Simulation summary

polar orthorhombic (Pca21) HfO2 with Ca on 3.12% of the cation sites and compensating vacancies on 1.56% of the O sites, (001) film at -3% biaxial strain, one quasi-random Hf31CaO63 cell, lowest unconstrained path found for polarization reversal in 32 formula units / r2SCAN+rVV10 / volume per cation site (at the transition state) 32.05 Å³ / calculated band gap (at the transition state) 4.19 eV